[r2SCAN+U] BaMnIrO6 (#149), calculated at 300 K: lattice thermal conductivity (a) = 6.4 W/(m K), lattice thermal conductivity (b) = 6.4 W/(m K), lattice thermal conductivity (c) = 3.4 W/(m K)
[r2SCAN meta-GGA] BeCdGe2As4 (#82), calculated at 300 K: lattice thermal conductivity = 14 W/(m K), isotopically pure lattice thermal conductivity = 15 W/(m K), lattice thermal conductivity in 100 nm grains = 5.4 W/(m K), lattice thermal diffusivity = 8.5 mm²/s, isochoric heat capacity = 1.68 MJ/(m³ K), heat capacity weighted anharmonic linewidth percent of frequency = 0.56
[r2SCAN+U] UVO5 (#57), calculated at 300 K: lattice thermal conductivity (a) = 9.3 W/(m K), lattice thermal conductivity (b) = 3.3 W/(m K), lattice thermal conductivity (c) = 6.5 W/(m K)
[r2SCAN+rVV10] GeSeS (#25), calculated at 300 K: lattice thermal conductivity = 17 W/(m K), isotopically pure lattice thermal conductivity = 18 W/(m K), lattice thermal conductivity in 100 nm grains = 12 W/(m K), lattice thermal diffusivity = 11 mm²/s, isochoric heat capacity = 1.56 MJ/(m³ K), heat capacity weighted anharmonic linewidth percent of frequency = 0.87
[r2SCAN meta-GGA] LaYO2(CN2) (#156), calculated at 300 K: lattice thermal conductivity = 4.9 W/(m K), isotopically pure lattice thermal conductivity = 4.9 W/(m K), lattice thermal conductivity in 100 nm grains = 4.0 W/(m K), lattice thermal diffusivity = 2.4 mm²/s, isochoric heat capacity = 2.02 MJ/(m³ K), heat capacity weighted anharmonic linewidth percent of frequency = 3.3
[r2SCAN meta-GGA] AgMgIrF6 (P-31c), at 300 K: lattice thermal conductivity (a) = 2.4 W/(m K), lattice thermal conductivity (b) = 2.4 W/(m K), lattice thermal conductivity (c) = 0.95 W/(m K)
[r2SCAN+U] NiPtHfO6 (#102), calculated at 600 K: lattice thermal conductivity = 3.2 W/(m K), isotopically pure lattice thermal conductivity = 3.2 W/(m K), lattice thermal conductivity in 100 nm grains = 2.5 W/(m K), lattice thermal diffusivity = 0.94 mm²/s, isochoric heat capacity = 3.42 MJ/(m³ K), heat capacity weighted anharmonic linewidth percent of frequency = 3.3
[r2SCAN+rVV10] Ba6Zn6ZrS14 (#140), calculated at 600 K: lattice thermal conductivity = 0.73 W/(m K), isotopically pure lattice thermal conductivity = 0.73 W/(m K), lattice thermal conductivity in 100 nm grains = 0.66 W/(m K), lattice thermal diffusivity = 0.43 mm²/s, isochoric heat capacity = 1.68 MJ/(m³ K), heat capacity weighted anharmonic linewidth percent of frequency = 7.4